Simulation summary

CdF8H4Zn in F222
functional: DFT-HSE06
electron effective mass m*: 0.51 m0

BiP2SbTe6 in Cm, -4.5% isotropic strain within the (100) plane
functional: rev-vdW-DF2
V/N: 29 A^3/atom

Co2NiRu5 in R-3m
functional: PBEsol+DMFT
largest local d moment surviving at long times in the paramagnet: 1.304 μB
largest unscreened (instantaneous) d-shell local moment: 1.807 μB
quasiparticle mass renormalisation: 3.117

AgF6Na2Tl in R3, ε_biax = -3% in the (11-20) plane, all other strains zero
functional: DFT (LDA)
remark: doubtful
directionally averaged hole effective mass (harmonic mean): 7.779 m0

silicon monoselenide (SiSe) in Imma
functional: r2SCAN+D3(BJ)
lattice parameter along the a axis: 3.497 Å
lattice parameter b: 3.956 Å
c: 15.13 Å
volumetric mass density: 3.397 g/cm³
nearest-neighbor distance averaged over all atoms: 2.295 Å

C6H8N2O2 in P21/c, at 0.5 GPa
functional: HSE06+D3
maximum first-shell bond length around carbon: 1.474 Å
volume change: -3.648 %

Ir4Pd5 in I4/mmm
functional: DFT-r2SCAN
lattice parameter along the a axis: 9.948 Å
c: 2.711 Å
volumetric mass density: 16.10 g/cm³
nearest-neighbor distance averaged over all atoms: 2.672 Å

F3GaV in Pm-3m, -1% isotropic strain within the (001) plane
functional: r2SCAN0
V/N: 14 A^3/atom

Au4Cd3Nb in P4/mmm
functional: DFT-PBEsol
remark: without LO-TO splitting
top zone-centre optical mode: 195 cm⁻¹

PdPtSi2 in P4mm
functional: DFT-PBEsol
V/N: 14 A^3/atom

CoCu3Sc4 in P4/mmm
functional: DFT-r2SCAN
bulk modulus B: 96 GPa

CaLi in Pm-3m
functional: DFT-HSE06
electronic density of states near the Fermi level (within about 0.2 eV): 0.730 states/eV per atom
average electron speed at the Fermi level: 6.965 10⁵ m/s
Hill shear modulus: 9.18 GPa
E_VRH: 23.18 GPa
C11: 25.95 GPa
C12: 11.39 GPa

ScAg3As2O8 in C2/m, +1.6% biaxial strain in the (100) plane
functional: DFT-r2SCAN
electron effective mass m*: 0.39 m0

HgIn4Sb4Se in R3m, -0.8% uniaxial strain parallel to [11-20]
functional: DFT-r2SCAN
V/N: 34 A^3/atom

Cl5Rb2SbSe in I4mm, +2.25% shear deformation between [110] and [001]
functional: TPSSh
theoretical Eg: 1.1 eV

Ba2GeHfO6 in P4/mmm
functional: DFT (LDA)
V/N: 13 A^3/atom